Calculated properties

tetragonal Zn$_2$Ni$_4$CoSi$_8$ (I4/mmm, No. 139), spin-orbit: if heavy; isotropic Eliashberg theory in r²SCAN; isotropic Eliashberg T$_c$ (r2SCAN, SOC-corrected where applicable) 0.4 K